PET-OMat-S (machine-learned potential) gives monoclinic AgSi<sub>2</sub>AsP<sub>2</sub> (Cc) a bulk modulus of 73 GPa.
HSE gives tetragonal Sr<sub>3</sub>AsClBr<sub>2</sub> (P4/mmm) (under biaxial strain of -1% in the (001) plane) a lattice constant a of 6.113 Å, a lattice constant c of 6.299 Å, a density of 3.760 g/cm³, a mean distance to the nearest neighbour of 3.057 Å, a shortest distance from Cl to its first shell of neighbours of 3.057 Å and a longest distance from Cl to its first shell of neighbours of 3.057 Å.